Calculated properties

C7H6N2O2S (No. 33) was studied in r2SCAN+rVV10, where its average Bader charge of C equals 0.09 e, its average Bader charge of H equals 0.23 e, its average Bader charge of O equals -0.50 e, its average Bader charge of N equals -0.48 e and its average Bader charge of S equals -0.01 e.
FePt2Cu (P4/mmm) was studied in r2SCAN, where its average Bader charge of Fe equals 0.85 e, its average Bader charge of Pt equals -0.61 e and its average Bader charge of Cu equals 0.36 e.
Within r2SCAN, Li2UMo2O10 (No. 2) is found to have an average Bader charge of Li of 0.92 e, an average Bader charge of U of 3.10 e, an average Bader charge of Mo of 2.75 e and an average Bader charge of O of -1.04 e.
EuHf(PO4)2 (No. 12) was studied in r2SCAN, where its average Bader charge of Eu equals 1.72 e, its average Bader charge of Hf equals 2.83 e, its average Bader charge of P equals 3.89 e and its average Bader charge of O equals -1.54 e.